Crystal  Symmetry  Theory  Remark  ΔH$_f$ [eV atom⁻¹]
orthorhombic WRu$_2$Ir  Cmcm  HSE06  -  -0.31
cubic K$_2$LiRhH$_6$  Fm$\bar{3}$m  PET-OMAD-S (machine-learned potential)  -  -0.37
orthorhombic Ta$_3$WAl$_{12}$  Immm  r²SCAN  -  -0.32
orthorhombic Zn$_3$TeS$_2$  Cmc2$_1$  LDA  doubtful: it includes the strain energy of another functional's geometry  -0.62